Simulation summary

When a neutral missing Li atom in NaLiBe2P2 (space group P-3m1, No. 164) (supercell size: 54 atoms, reference: pure elements) is calculated with DFT-r2SCAN, the defect formation energy is 2.58 eV. When Ge3As2P (space group C2/m, No. 12) is calculated with vdW-DF2, the hole effective mass m_h* harmonically averaged over directions is 0.274 m₀. When the (100) surface plane of Ta2NbGe2 (space group P4/mbm, No. 127) (10.2 Å thick) is calculated with DFT-HSE06 (remark: doubtful: it includes the strain energy of another functional's geometry), the E_surf is 2.27 J/m^2. When substitutional Cl on the C site (site 3 of 3) in Ta4Nb2C5 (space group C2/m, No. 12) (20% Cl doping) is calculated with DFT-PBEsol, the density of states within about 0.4 eV of the Fermi energy is 0.433 states/eV per atom. When Ta7Mo (space group R-3m, No. 166) is calculated with PET-OMat-S (machine-learned potential), the elastic constant C44 is 40.47 GPa, the Hill-averaged Poisson ratio is 0.408, the polycrystalline longitudinal sound velocity is 3.909 km s⁻¹, the isotropic aggregate V_S is 1.539 km s⁻¹ and the θ_D from elastic constants is 198.5 K. When Ca3RhGa3Ge2 (space group P-62m, No. 189) is calculated with optB88-vdW, the density of states within about 0.2 eV of the Fermi energy is 0.566 states/eV per atom. When the (11-20) surface of IrB3 (space group P63/mmc) (4.4 Å film) is calculated with DFT-HSE06, the calculated band-gap energy is 0.00 eV. We ran DFT-r2SCAN on RbIBr2 (space group C2/m, No. 12) and found that its ρ is 4.044 g/cc, its average nearest-neighbor distance is 2.970 Å and its average bond length from Rb to its 8 closest atoms is 3.740 Å. Experimentally, RbIBr2 (orthorhombic, Pnma) has a density of 3.84 g/cm³.